Ba3Au4 in Immm
functional: r²SCAN
maximum ρλ over the transport axes: 26.1 ×10⁻¹⁶ Ω m²

RhRuYP2 in I-4m2
functional: r²SCAN
CIE L*: 75
CIELAB a* (+ red, − green): 2
b* (CIELAB color): 4
C* value in CIELAB color space: 4

Ir2RuHf in P4/mmm
functional: r²SCAN
bare conduction-electron plasma energy Ep: 6.76 eV
energy of the lowest plasmon mode: 13.92 eV
negative of the ratio of the real to the imaginary part of the permittivity at 633 nm: 0.29
fraction of incident sunlight absorbed by an opaque specimen: 35 %
visible light transmittance of a 10 nm film: 23 %
hyperbolic bandwidth: 0.00 eV

Sn3ZnMg3 in Cmmm
functional: r²SCAN
ε2 at 3 eV excluding the intraband (Drude) term: 9.2
ε2 at 5 eV excluding the intraband (Drude) term: 3.3

Zr6Hf3N in Cmc21
functional: r²SCAN
formation energy: -0.41 eV/atom

BiAu2Ba2 in Immm
functional: r2SCAN+rVV10
Ba 5d projected DOS at the Fermi level (states/eV per Ba atom): 0.40
Au 5d projected DOS at the Fermi level (states/eV per Au atom): 0.040
Bi 6s projected DOS at the Fermi level (states/eV per Bi atom): 0.043
Bi 6p projected DOS at the Fermi level (states/eV per Bi atom): 0.31

ordered ZrSe1.5S1.5 in Pm
functional: r2SCAN+rVV10
G: 21.2 GPa
E-modulus: 53.4 GPa
ν: 0.26
volumetric mass density: 4.67 g/cm3
bulk modulus (K): 33.1 GPa
universal anisotropy index A^U: 3.1

Na2CaCdSb2 in Pmc21
functional: r2SCAN+rVV10 shifted to the HSE06 gap
RI (long-wavelength limit): 3.20
electronic part of the relative permittivity (εel): 10.2
refractive index at a wavelength of 589 nm: 4.10
birefringence in the long-wavelength limit: 0.075
589 nm birefringence: 0.068
photon energy at which the direct absorption coefficient reaches 1 μm⁻¹: 1.15 eV

ZrInBa2O6 in P4/mmm
functional: r²SCAN
reflectivity (450 nm): 8 %
reflectivity (550 nm): 5 %
reflectivity (633 nm): 2 %
reflectivity (650 nm): 1 %

Dy2RhSi3 in P63/mmc
functional: r²SCAN
Vzz at the Rh nucleus: 10.7 ×10²¹ V/m²
asymmetry parameter of the electric field gradient at Rh: 0.00
Vzz at the Si nucleus: -1.94 ×10²¹ V/m²
asymmetry parameter of the electric field gradient at Si: 0.40

Nb4TaBa2O9 in P4/mmm
functional: r²SCAN
K0: 194 GPa

ordered YMg0.5Zn1.5Pt2 in P-4m2
functional: r²SCAN
maximum ρλ over the transport axes: 15.3 ×10⁻¹⁶ Ω m²